DFT results

We ran HISS on the Zn_{Ga} defect in beta-gallium oxide (Ga site with 4 O ligands, mean bond length 1.84 Å, net spin moment 1 μB when the charge is 0 and 0 μB when it is -1, metastable geometry at charge -1) (remark: such barriers missed their lab check, and real ones can be far lower) and found that its classical electron trapping barrier from configuration-coordinate potential energy curves, defect charge 0 before capture is 0.82 eV and its Marcus activation energy for electron capture by the defect in charge state 0 is 0.95 eV.
We ran DD-r2SCAN on the H_{i}–Al_{Si} center in 4H-silicon carbide (at the k site of Si, total magnetic moment 1 μ_B for q = -1 and 0 μ_B for q = -2) (remark: one charge is never the lowest (negative U); the pair isn't bound at some charges; from an extrapolated curve; such barriers missed their lab check, and real ones can be far lower) and found that its E_b,p (classical, CC diagram, q = -2 before capture) is 0.81 eV.
We ran DD-r2SCAN on S on O's site next to a vacancy of O in monoclinic HfO2 (space group P21/c) (on the O site with 3 Hf neighbours at a mean 2.08 Å and the O site with 3 Hf neighbours at a mean 2.08 Å, net spin 1 μB at charge +3 and 0 μB at charge +2, in a metastable form at charge +2) (remark: it has rearranged away from the named sites; one charge is never the lowest (negative U); the host also self-traps holes; such barriers missed their lab check, and real ones can be far lower) and found that its E_b,p (classical, CC diagram, q = +2 before capture) is 0.07 eV and its hole capture barrier from Marcus theory (initial charge state +2) is 0.03 eV.
When the Ca_{Ga}–Be_{Ga} center in wurtzite gallium nitride (M_tot = 1 μ_B at q = +1, M_tot = 0 μ_B at q = 0) is calculated with HISS (remark: the carrier changes its orbital on the way; such barriers missed their lab check, and real ones can be far lower), the classical electron trapping barrier from configuration-coordinate potential energy curves, defect charge +1 before capture is 1.09 eV, the Marcus activation energy for electron capture by the defect in charge state +1 is 0.93 eV and the hole capture barrier from Marcus theory (initial charge state 0) is 0.03 eV.
When the N_{O} defect in anatase titanium dioxide (space group No. 141) (total magnetic moment 1 μB for q = +2 and 0 μB for q = +1, metastable configuration at q = +1) is calculated with r2SCAN (remark: one charge is never the lowest (negative U); it has rearranged away from the named sites; a lower electronic state was found; one vibration describes it poorly; such barriers missed their lab check, and real ones can be far lower), the classical electron trapping barrier from configuration-coordinate potential energy curves, defect charge +2 before capture is 0.13 eV and the Marcus activation energy for electron capture by the defect in charge state +2 is 0.09 eV.
We ran DD-r2SCAN on the H_{i}–N_{O} center in bixbyite indium oxide (total magnetic moment 1 μB for q = +3 and 0 μB for q = +2, metastable configuration at q = +2) (remark: it has rearranged away from the named sites; one charge is never the lowest (negative U); the pair isn't bound at some charges; the host also self-traps holes; such barriers missed their lab check, and real ones can be far lower) and found that its E_b,p (classical, CC diagram, q = +2 before capture) is 0.09 eV and its hole capture barrier from Marcus theory (initial charge state +2) is 0.03 eV.
When the Mo_{Al} defect in α-alumina (space group No. 167) (total magnetic moment 0 μB for q = -3 and 1 μB for q = -4, metastable configuration at q = -3) is calculated with HISS (remark: a lower electronic state was found; an unsure charge correction; such barriers missed their lab check, and real ones can be far lower), the classical electron trapping barrier from configuration-coordinate potential energy curves, defect charge -3 before capture is 0.32 eV and the Marcus activation energy for electron capture by the defect in charge state -3 is 0.32 eV.
When interstitial N in HfZrO4 (space group Pc) (net spin 1 μB at charge +2 and 0 μB at charge +1, in a metastable form at charge +1) is calculated with HISS (remark: from an extrapolated curve; such barriers missed their lab check, and real ones can be far lower), the classical electron trapping barrier from configuration-coordinate potential energy curves, defect charge +2 before capture is 1.14 eV.
We ran HSE06 on the Al_{i} defect in wurtzite aluminum nitride (space group No. 186) (total magnetic moment 0 μB for q = +3 and 1 μB for q = +2, metastable configuration at q = +2) (remark: one charge is never the lowest (negative U); one vibration describes it poorly; such barriers missed their lab check, and real ones can be far lower) and found that its E_b,p (classical, CC diagram, q = +2 before capture) is 2.36 eV.
We ran r2SCAN on the Sr_{Zr} defect in monoclinic zirconia (M_tot = 1 μ_B at q = +1, M_tot = 0 μ_B at q = 0) (remark: the same atoms are lower as another defect; such barriers missed their lab check, and real ones can be far lower) and found that its classical electron trapping barrier from configuration-coordinate potential energy curves, defect charge +1 before capture is 2.35 eV.
We ran HSE06 on the V_{As}–O_{As} center in ZB gallium arsenide (total magnetic moment 1 μB for q = -1 and 0 μB for q = -2, metastable configuration at q = -1) (remark: one charge is never the lowest (negative U); the same atoms are lower as another defect; one vibration describes it poorly; from an extrapolated curve; such barriers missed their lab check, and real ones can be far lower) and found that its E_b,p (classical, CC diagram, q = -2 before capture) is 2.36 eV.